Calculated properties

## α-cristobalite SiO2(101) surface with 4.9 single silanol groups per nm², band of the O-H stretch of weakly hydrogen-bonded OH bonded to Si (the higher in wavenumber of 2 such; one mode per cell) at the reacting site before the step O-HfI3* + NH3 → O-HfI2(NH2)* + HI (earlier: HfI4 binds at O-H and loses I as HI), in-plane cell area of 1.6 nm²
rev-vdW-DF2 results
remark: such values missed their lab check in r2SCAN+rVV10
ν̃_harm: 3645 cm^-1